Computed values

With RPBE, we obtain for Ti on Al's site in Al (space group Fm-3m) (remark: the same calculation in PBEsol missed its lab check) an isotropic principal value of the elastic dipole (positive if it expands the crystal) of -0.3 eV. Calculations on a free-standing (100) slab of polar orthorhombic (Pca21) Hf₀.₅Zr₀.₅O₂ with 6 cation layers (polar axis c, Hf and Zr in alternate planes, 1×2 cell, bare, doped with 2 Gd for Hf and 1 O vacancy per 51 Å² cell, dopants in the second cation layer at the face with the lower vacuum level before doping) with one-shot HSE06 on r2SCAN+rVV10 orbitals and geometries (remark: the same calculation in r2SCAN+rVV10 missed its lab check; the doped film is only metastable; the doped film is only metastable with the dopants in the middle) yield a segregation energy from the film's middle (negative if favorable) of -0.048 eV per Gd. With DFT (r2SCAN), we obtain for C on O's site next to Lu on Hf's site in monoclinic HfO2 (space group P21/c) (charge +2, at a 3-fold site of O, C1 symmetry, local vibrational mode: the 2nd highest of 2, mainly a stretch of O-C) a share of the mode's kinetic energy (on the defect's C) of 0.61, a share of the mode's kinetic energy (on an O 1.43 Å from the defect's C) of 0.28 and a share of the mode's kinetic energy (on an O 1.37 Å from the defect's C) of 0.03. Calculations on the reaction cyclo[CH2CH2CH2CH2CH2CH2CH2CH2]* → cyclo[CH2CH2CH2CH2CH2CH2CH2CH]* + H* on Cu(111) with harmonic transition-state theory on RPBE//rev-vdW-DF2 yield a log10 of the backward rate constant in s⁻¹ (300 °C, per site at unit coverages) of 9.3 and a log10 of the reaction probability per collision from the gas (300 °C) of -22.0. With r2SCAN+rVV10, we obtain for the reaction Al(CH3)2* + F* + Al(CH3)3(g) → Al(CH3)3* + AlF(CH3)2(g) at a top Al atom (originally bonded to 5 F) on α-AlF₃ (112̄0) surface (surface unit cell of 1.39 nm²) (remark: not checked against measurements; a state may be metastable; includes a rearrangement of the surface) a reaction energy of the ligand's uptake of 0.50 eV. Calculations on an O atom (bonded to 2 In and 1 Ga; to 1 In, 1 Ga and 1 Zn without the defect; 3.64 Å from the defect) at interstitial H (charge -1; as a hydroxyl; nearest metals Zn at 2.5 Å, Ga at 2.7 Å, In at 2.9 Å, Ga at 3.3 Å and Ga at 3.6 Å) in amorphous InGaZnO4 of low density (5.24 g/cm³) with DFT (r2SCAN) (remark: not checked against measurements; a learned potential made the glass; metals trap two of the electrons, and in HSE06 such forms are almost never as stable as charge +1; includes a lasting rearrangement of the glass; without the cell's charged background, about 0.2 eV higher per unit of positive charge; with the core hole its sign may differ) yield an initial-state O 1s binding-energy shift (relative to its element's mean in the defect-free film) of -0.35 eV and an initial-state O 1s binding-energy shift (relative to the same atom without the defect) of -0.35 eV. With scalar-relativistic r2SCAN, we obtain for an isolated pair of neutral Na and Si atoms (lowest electronic state found, the interaction energy over the bare nuclei's repulsion) (remark: not checked against measurements) a screening function (1.4 Å apart) of 0.00602, a screening function (1.5 Å apart) of 0.00467, a screening function (1.6 Å apart) of 0.00351, a screening function (1.8 Å apart) of 0.00157, a screening function (2 Å apart) of 0.000120 and a screening function (2.2 Å apart) of -0.000868. With LC-ωPBE-D3(BJ)/SMD//B3LYP-D4, we obtain for the aqueous reaction H2O + Si(SiH3)4 → Si(OH)(SiH3)3 + SiH4 (undissociated molecules at 1 mol/L in pure water, no explicit solvent) (remark: checked against only a few measurements) a Gibbs energy of reaction at 25 °C of -32.0 kJ/mol.